{"formula": "WC", "sg": "P-6m2, hexagonal", "case": "phosphorus trapped by the carbon vacancy, P next to 6 W and 8 C", "xc": "r²SCAN", "lowest of the three local vibrational mode energies of P (host atoms fixed) [meV]": 62, "ħω_2 of P in the frozen host (ω1 ≤ ω2 ≤ ω3) [meV]": 62, "highest of the three localised-mode energies of phosphorus (frozen host) [meV]": 67}
{"formula": "TiSi", "sg": "Pnma, orthorhombic", "case": "phosphorus trapped by the silicon vacancy, P next to 2 Si and 7 Ti", "xc": "r²SCAN", "lowest of the three local vibrational mode energies of P (host atoms fixed) [meV]": 37, "ħω_2 of P in the frozen host (ω1 ≤ ω2 ≤ ω3) [meV]": 39, "highest of the three localised-mode energies of phosphorus (frozen host) [meV]": 41}
{"formula": "Co", "sg": "P6_3/mmc, hexagonal", "case": "point defect P_i, ferromagnetic, most stable site, P next to 8 Co", "xc": "RPBE", "lowest of the three local vibrational mode energies of P (host atoms fixed) [meV]": 41, "ħω_2 of P in the frozen host (ω1 ≤ ω2 ≤ ω3) [meV]": 46, "highest of the three localised-mode energies of phosphorus (frozen host) [meV]": 61}